Task: estimate the PBEsol result for neutral antisite Co on the Yb sublattice ($\mathrm{Co_{Yb}}$) in YbCo$_2$ [Fd-3m, #227] (24-atom cell) (remark: doubtful).
Answer: N(E) within ~0.4 eV of E$_F$ 2.544 states/eV per atom and net spin magnetic moment per cell 24.37 μ_B

Task: estimate the r²SCAN result for Sn replacing Zn ($\mathrm{Sn_{Zn}}$) in Mg$_4$Au$_2$Zn [R-3m, #166] (1 in 7).
Answer: N(E) within ~0.4 eV of E$_F$ 0.288 states/eV per atom

Q: What does r²SCAN give for Ag₂ZnAlTe₄ [I4̄, tetragonal]?
A: The N(E) within ~0.4 eV of E$_F$ is 0.517 states/eV per atom.

Q: What does PBEsol give for RhPtPdSn [Pmmm, #47]?
A: The N(E) within ~0.4 eV of E$_F$ is 0.769 states/eV per atom.

Q: What does MS-B86bl give for Ga substituting for Si (6-fold site) in BaAu6Si8 [R-3] (1 in 16)?
A: The N(E) within ~0.4 eV of E$_F$ is 0.359 states/eV per atom.

Task: estimate the r²SCAN-L result for neutral interstitial C ($\mathrm{C_{i}}$) in Cu$_6$BiO$_8$ [Fm-3m, #225] (30-atom cell).
Answer: N(E) within ~0.4 eV of E$_F$ 0.486 states/eV per atom

Task: estimate the HISS result for NiTeO [P4/nmm] (remark: doubtful: it relaxed to a cell whose proportions differ from the given one's by over 8%).
Answer: N(E) within ~0.4 eV of E$_F$ 0.079 states/eV per atom

Q: What does HISS give for Cd replacing Ca ($\mathrm{Cd_{Ca}}$) (4-fold site) in Ca$_5$Sn$_3$H [Fmmm, #69] (1 in 20)?
A: The N(E) within ~0.4 eV of E$_F$ is 0.297 states/eV per atom.